When the (Sr_Hf + Y_Hf) complex in ordered Hf0.5Zr0.5O2 (space group Pc, No. 7) (polar orthorhombic phase, Hf and Zr in alternate (001) planes, charge -1, atom: Y with 8 O at 2.11 to 2.61 Å, part of the defect) is calculated with r2SCAN meta-GGA, the ground-state q_Bader(Y) is 2.22 e.